Simulation summary

When a Ga atom (neighbours O at 1.82, 1.83 and 1.90 Å; nearest metal In at 2.99 Å; 1.85 Å from the defect) at an O vacancy (charge +1; the missing O was bonded to 1 In and 1 Ga; nearest metals Ga at 1.9 Å, In at 1.9 Å, In at 3.2 Å, Zn at 3.5 Å and Zn at 3.9 Å) in low-density non-crystalline InGaZnO4 (mass density 4.75 g/cm³) is calculated with LAK on r2SCAN geometries (remark: a learned potential made the glass; this form is never the stable one in HSE06), the s-orbital spin population in the atom's PAW sphere is 0.051 electrons, the spin-up minus spin-down p occupancy of the atom's PAW sphere is 0.073 electrons and the l = 2 spin population in the atom's PAW augmentation sphere is 0.006 electrons.